Computed values

With LAK on r²SCAN geometries, we obtain for an O atom (bonded to 2 In and 1 Zn at 1.97 to 2.13 Å) in amorphous multicomponent oxide with In, Ga and Zn cations in a mole ratio of 2:1:2 (pristine structure from quench run 3) (remark: such values missed their lab check; a learned potential made the glass) a C_Q(¹⁷O) of 3.85 MHz. Calculations on an O atom (bonded to 1 In, 1 Ga and 2 Zn; 3.12 Å from the defect) at an O vacancy (charge 0; the missing O was bonded to 3 In and 1 Ga; nearest metals In at 1.6 Å, In at 2.2 Å, In at 2.5 Å, Ga at 2.6 Å and Zn at 3.4 Å) in low-density a-InGaZnO4 model with ρ = 4.75 g·cm⁻³ with r2SCAN (remark: such values missed their lab check; a learned potential made the glass; the sign means little, as η is near 1) yield a C_Q(¹⁷O) of 2.67 MHz and an EFG tensor asymmetry of 0.95. With LAK on r²SCAN geometries, we obtain for an O atom (bonded to 1 Ga and 3 Zn; 3.16 Å from the defect) at an O vacancy (charge +2; the missing O was bonded to 1 Ga and 3 Zn; nearest metals Zn at 1.9 Å, Zn at 2.4 Å, Ga at 2.8 Å, Zn at 3.0 Å and Zn at 3.1 Å) in amorphous multicomponent oxide with In, Ga and Zn cations in a mole ratio of 1:3:6 (remark: such values missed their lab check; a learned potential made the glass) a C_Q(¹⁷O) of 1.55 MHz. Calculations on an O atom (bonded to 3 Ga and 1 Zn; 3.53 Å from the defect) at interstitial H (charge -1; as a hydroxyl; nearest metals Zn at 2.6 Å, Ga at 2.6 Å, Ga at 2.7 Å, In at 3.3 Å and In at 3.3 Å) in amorphous multicomponent oxide with In, Ga and Zn cations in a mole ratio of 1:3:2 with HSE06 on r²SCAN geometries (remark: such values missed their lab check; a learned potential made the glass; metals trap two of the electrons, and in HSE06 such forms are almost never as stable as charge +1) yield a C_Q(¹⁷O) of -2.07 MHz. Calculations on an O atom (bonded to 2 Ga and 1 Zn at 1.81 to 2.02 Å) in amorphous Ga-Zn-O with Ga:Zn = 1:1 (pristine structure from quench run 1) with LAK on r²SCAN geometries (remark: such values missed their lab check; a learned potential made the glass) yield a C_Q(¹⁷O) of 4.53 MHz. Calculations on an O atom (neighbours Ga at 1.91 Å (which has 4 O), Ga at 1.92 Å (5 O), In at 2.18 Å (6 O); 3.41 Å from the defect) at an O vacancy (charge +2; the missing O was bonded to 4 In; nearest metals In at 2.0 Å, In at 2.2 Å, In at 2.5 Å, Ga at 3.2 Å and In at 3.5 Å) in amorphous In-Ga-O with In:Ga = 1:2 with LAK on r²SCAN geometries (remark: such values missed their lab check; a learned potential made the glass; includes a lasting rearrangement of the glass) yield a C_Q(¹⁷O) of 4.26 MHz and an EFG tensor asymmetry of 0.47. With LAK on r²SCAN geometries, we obtain for an O atom (bonded to 1 In, 1 Ga and 2 Zn; 3.53 Å from the defect) at an O vacancy (charge 0; the missing O was bonded to 2 In and 2 Ga; nearest metals Ga at 1.5 Å, Ga at 1.9 Å, In at 2.4 Å, In at 2.5 Å and Zn at 3.5 Å) in amorphous multicomponent oxide with In, Ga and Zn cations in a mole ratio of 4:2:3 (remark: such values missed their lab check; a learned potential made the glass; it may ionize in a larger cell) a C_Q(¹⁷O) of -1.98 MHz. Calculations on an O atom (bonded to 2 In and 1 Zn at 1.93 to 2.15 Å) in amorphous multicomponent oxide with In, Ga and Zn cations in a mole ratio of 10:1:1 (pristine structure from quench run 3) with LAK on r²SCAN geometries (remark: such values missed their lab check; a learned potential made the glass) yield a C_Q(¹⁷O) of 3.19 MHz. With r2SCAN, we obtain for an O atom (neighbours Ga at 1.88 Å (which has 5 O), In at 2.13 Å (4 O), In at 2.15 Å (7 O); 3.18 Å from the defect) at interstitial H (charge -1; as H on metal; nearest metals In at 1.8 Å, In at 2.0 Å, Ga at 3.3 Å, Ga at 3.4 Å and Ga at 3.5 Å) in amorphous In-Ga-O with In:Ga = 3:1 (remark: such values missed their lab check; a learned potential made the glass; usually not the lowest form at this charge; includes a lasting rearrangement of the glass) a C_Q(¹⁷O) of 5.05 MHz and an EFG tensor asymmetry of 0.27. Calculations on an O atom (bonded to 2 In and 2 Zn; to 2 In and 1 Zn without the defect; 2.66 Å from the defect) at an O vacancy holding one H (charge -1; as H on metal; the missing O was bonded to 3 In and 1 Zn; nearest metals Ga at 1.6 Å, In at 1.7 Å, In at 2.4 Å, Zn at 3.0 Å and In at 3.6 Å) in amorphous multicomponent oxide with In, Ga and Zn cations in a mole ratio of 2:1:1 with r2SCAN (remark: such values missed their lab check; a learned potential made the glass; metals trap two of the electrons, and in HSE06 such forms are almost never as stable as charge +1) yield a C_Q(¹⁷O) of -2.99 MHz and an EFG tensor asymmetry of 0.19. With LAK on r²SCAN geometries, we obtain for an O atom (bonded to 2 In and 2 Zn; to 1 In and 2 Zn without the defect; 3.14 Å from the defect) at an O vacancy (charge +2; the missing O was bonded to 2 In and 1 Ga; nearest metals In at 2.2 Å, Ga at 2.5 Å, Zn at 3.2 Å, Zn at 3.3 Å and In at 3.3 Å) in amorphous In-Ga-Zn oxide (In:Ga:Zn = 5:1:6) (remark: such values missed their lab check; a learned potential made the glass; includes a lasting rearrangement of the glass; the sign means little, as η is near 1) a C_Q(¹⁷O) of -2.71 MHz. With HSE06 on r²SCAN geometries, we obtain for an O atom (bonded to 3 In; 1.64 Å from the defect) at interstitial H (charge +1; as a hydroxyl; nearest metals Zn at 2.4 Å, In at 2.5 Å, In at 2.6 Å, In at 2.7 Å and In at 2.7 Å) in amorphous multicomponent oxide with In, Ga and Zn cations in a mole ratio of 4:1:1 (remark: such values missed their lab check; a learned potential made the glass; the sign means little, as η is near 1) a C_Q(¹⁷O) of 1.42 MHz. With LAK on r²SCAN geometries, we obtain for an O atom (bonded to 1 In, 1 Ga and 1 Zn; 2.89 Å from the defect) at an O vacancy holding one H (charge -1; as H on metal; the missing O was bonded to 1 In, 2 Ga and 1 Zn; nearest metals Ga at 1.6 Å, In at 1.8 Å, Ga at 2.1 Å, Zn at 2.6 Å and Zn at 3.6 Å) in amorphous multicomponent oxide with In, Ga and Zn cations in a mole ratio of 1:2:1 (remark: such values missed their lab check; a learned potential made the glass; metals trap two of the electrons, and in HSE06 such forms are almost never as stable as charge +1) a C_Q(¹⁷O) of 4.54 MHz. Calculations on an O atom (bonded to 1 In, 1 Ga and 2 Zn; 2.87 Å from the defect) at an O vacancy (charge 0; the missing O was bonded to 1 In, 1 Ga and 1 Zn; nearest metals In at 1.1 Å, Zn at 1.8 Å, Ga at 2.9 Å, Zn at 3.1 Å and Zn at 3.3 Å) in amorphous multicomponent oxide with In, Ga and Zn cations in a mole ratio of 1:1:4 with LAK on r²SCAN geometries (remark: such values missed their lab check; a learned potential made the glass) yield a C_Q(¹⁷O) of 3.25 MHz. Calculations on an O atom (bonded to 3 Ga; 2.55 Å from the defect) at interstitial H (charge -1; as a hydroxyl; nearest metals Ga at 2.3 Å, Ga at 2.4 Å, In at 2.6 Å, Ga at 2.8 Å and Ga at 3.0 Å) in amorphous In-Ga-O with In:Ga = 1:5 with LAK on r²SCAN geometries (remark: such values missed their lab check; a learned potential made the glass; metals trap two of the electrons, and in HSE06 such forms are almost never as stable as charge +1) yield a C_Q(¹⁷O) of 4.74 MHz.